Computed values

r2SCAN on HSE06 geometries predicts that Al on Ga's site next to Mn on Ga's site in wurtzite GaN (P63mc) (charge +1, spin 3/2, about C1 symmetry, nucleus: Ga with 4 N at 1.93 to 2.00 Å, 3.22 Å from the atom with the most spin) has a ⁶⁹Ga nuclear quadrupole coupling eQV_zz/h of 14.4 MHz and an integrated spin magnetization in the atom's Voronoi volume of 0.013 electrons.